amorphous Si36Ge14S50 was studied in r2SCAN+rVV10 (remark: a learned potential made the glass), where its harmonic c<sub>V</sub> at 100 K equals 0.299 J/(g K), its harmonic c<sub>V</sub> at 150 K equals 0.409 J/(g K), its harmonic c<sub>V</sub> at 200 K equals 0.487 J/(g K), its harmonic c<sub>V</sub> at 250 K equals 0.540 J/(g K), its harmonic c<sub>V</sub> at 300 K equals 0.576 J/(g K) and its harmonic c<sub>V</sub> at 400 K equals 0.618 J/(g K).

a-Si<sub>0.55</sub>B<sub>0.36</sub>Zr<sub>0.09</sub>O<sub>1.82</sub> was studied in r2SCAN+rVV10 (remark: a learned potential made the glass), where its harmonic c<sub>V</sub> at 100 K equals 0.274 J/(g K), its harmonic c<sub>V</sub> at 150 K equals 0.411 J/(g K), its harmonic c<sub>V</sub> at 200 K equals 0.529 J/(g K), its harmonic c<sub>V</sub> at 250 K equals 0.630 J/(g K), its harmonic c<sub>V</sub> at 300 K equals 0.716 J/(g K) and its harmonic c<sub>V</sub> at 400 K equals 0.851 J/(g K).

Within r²SCAN, Fe<sub>0.69</sub>Ta<sub>0.16</sub>C<sub>0.1</sub>B<sub>0.05</sub> amorphous alloy (remark: a learned potential made the glass) is found to have a harmonic c<sub>V</sub> at 100 K of 0.180 J/(g K), a harmonic c<sub>V</sub> at 150 K of 0.246 J/(g K), a harmonic c<sub>V</sub> at 200 K of 0.283 J/(g K), a harmonic c<sub>V</sub> at 250 K of 0.306 J/(g K), a harmonic c<sub>V</sub> at 300 K of 0.321 J/(g K) and a harmonic c<sub>V</sub> at 400 K of 0.338 J/(g K).

Within r2SCAN+rVV10, amorphous Zn42Ge30Si20In8 oxide (remark: a learned potential made the glass) is found to have a harmonic c<sub>V</sub> at 500 K of 0.616 J/(g K) and a harmonic c<sub>V</sub> at 600 K of 0.641 J/(g K).

a-Ti<sub>0.5</sub>Zr<sub>0.36</sub>Si<sub>0.14</sub>O<sub>2</sub> was studied in r2SCAN+rVV10 (remark: a learned potential made the glass), where its harmonic c<sub>V</sub> at 500 K equals 0.702 J/(g K) and its harmonic c<sub>V</sub> at 600 K equals 0.730 J/(g K).

a-S<sub>0.77</sub>As<sub>0.23</sub> was studied in r2SCAN+rVV10 (remark: a learned potential made the glass), where its harmonic c<sub>V</sub> at 100 K equals 0.322 J/(g K), its harmonic c<sub>V</sub> at 150 K equals 0.413 J/(g K), its harmonic c<sub>V</sub> at 200 K equals 0.470 J/(g K), its harmonic c<sub>V</sub> at 250 K equals 0.506 J/(g K), its harmonic c<sub>V</sub> at 300 K equals 0.529 J/(g K) and its harmonic c<sub>V</sub> at 400 K equals 0.555 J/(g K).

Within r2SCAN+rVV10, amorphous Sn38Ga26In20Zn16 oxide (remark: a learned potential made the glass) is found to have a harmonic c<sub>V</sub> at 100 K of 0.174 J/(g K), a harmonic c<sub>V</sub> at 150 K of 0.258 J/(g K), a harmonic c<sub>V</sub> at 200 K of 0.323 J/(g K), a harmonic c<sub>V</sub> at 250 K of 0.371 J/(g K), a harmonic c<sub>V</sub> at 300 K of 0.407 J/(g K) and a harmonic c<sub>V</sub> at 400 K of 0.452 J/(g K).

Within r2SCAN+rVV10, amorphous hafnium yttrium oxynitride (Y/(Hf+Y) = 0.22, N/(N+O) = 0.47) (remark: a learned potential made the glass) is found to have a harmonic c<sub>V</sub> at 100 K of 0.119 J/(g K), a harmonic c<sub>V</sub> at 150 K of 0.172 J/(g K), a harmonic c<sub>V</sub> at 200 K of 0.213 J/(g K), a harmonic c<sub>V</sub> at 250 K of 0.244 J/(g K), a harmonic c<sub>V</sub> at 300 K of 0.266 J/(g K) and a harmonic c<sub>V</sub> at 400 K of 0.295 J/(g K).

a-B-N-Si (15 at.% N and 10 at.% Si, balance B, 2.677 g/cm3) was studied in r2SCAN+rVV10 (remark: a learned potential made the glass), where its harmonic c<sub>V</sub> at 500 K equals 1.42 J/(g K) and its harmonic c<sub>V</sub> at 600 K equals 1.54 J/(g K).

amorphous Si78Al22 oxynitride with 76% N was studied in r2SCAN+rVV10 (remark: a learned potential made the glass), where its harmonic c<sub>V</sub> at 100 K equals 0.177 J/(g K), its harmonic c<sub>V</sub> at 150 K equals 0.333 J/(g K), its harmonic c<sub>V</sub> at 200 K equals 0.476 J/(g K), its harmonic c<sub>V</sub> at 250 K equals 0.601 J/(g K), its harmonic c<sub>V</sub> at 300 K equals 0.706 J/(g K) and its harmonic c<sub>V</sub> at 400 K equals 0.863 J/(g K).

Within r2SCAN+rVV10, a-Ge<sub>0.5</sub>Se<sub>0.39</sub>Si<sub>0.11</sub> (remark: a learned potential made the glass) is found to have a harmonic c<sub>V</sub> at 500 K of 0.346 J/(g K) and a harmonic c<sub>V</sub> at 600 K of 0.348 J/(g K).

Within r2SCAN+rVV10, a-Al<sub>0.77</sub>Y<sub>0.23</sub>O<sub>x</sub> (remark: a learned potential made the glass) is found to have a harmonic c<sub>V</sub> at 500 K of 0.813 J/(g K) and a harmonic c<sub>V</sub> at 600 K of 0.851 J/(g K).